DFT results

Formula & Space group & Method & Cohesive energy [eV per atom] & experiment \\
\hline
cubic Laves phase Al2Lu & Fd-3m & r2SCAN meta-GGA & 4.37 & - \\
iron trigallide & P42/mnm & r2SCAN meta-GGA & 3.39 & - \\
calcite-type ferrous carbonate & - & r2SCAN meta-GGA & 5.58 & - \\
molybdenum(III) bromide & Pmmn & r2SCAN meta-GGA & 3.20 & - \\
SnTl2S3 & C2/m & r2SCAN+rVV10 & 3.40 & - \\
perovskite barium zirconium trisulfide & - & r2SCAN meta-GGA & 5.44 & - \\
Li2Mo2O11Se2 & Pmn21 & r2SCAN+rVV10 & 4.81 & - \\
Na2SO3 & P-3 & r2SCAN+rVV10 & 4.17 & cohesive energy = 2364 kJ/mol (enthalpy of atomisation at 298 K) \\
CaC2-type lutetium dicarbide & - & r2SCAN meta-GGA & 6.83 & - \\
cubic caesium silver antimony chloride & - & r2SCAN meta-GGA & 2.96 & - \\
cubic niobium(IV) carbide & - & r2SCAN meta-GGA & 7.66 & cohesive energy = 8.25 eV per atom (NaCl type) \\
platinum & - & r2SCAN meta-GGA & 5.68 & cohesive energy = 564 kJ/mol, or 5.85 eV per atom (fcc, 0 K) \\